Computed values

compound, method, remark, log10 of the forward rate constant in s⁻¹ at 200 °C, log10 of the forward rate constant in s⁻¹ at 300 °C, log10 of the forward rate constant in s⁻¹ at 400 °C, "lg(k_rev/s⁻¹) at 300 °C, site-normalised, unit coverages"
bond scission of adsorbed CCO that gives C2* and O* on rhodium (111), harmonic transition-state theory on rev-vdW-DF2, this method missed its lab check on barriers, -15.8, -11.0, -7.6, -2.2